Simulation summary

Task: estimate the rev-vdW-DF2 result for Ir in place of one Al atom 4.7 Å below the Al-terminated θ-CuAl2(001) surface.
Answer: Ir z-coordinate relative to the top atoms of the clean slab (positive towards vacuum) -4.79 angstrom, distance of Ir from the ideal lattice position 0.36 angstrom, d_min(Ir–Al) 2.46 angstrom, d_min(Ir–Cu) 2.72 angstrom, AIM atomic charge q_Ir -2.09 e and max. host atom displacement 0.29 angstrom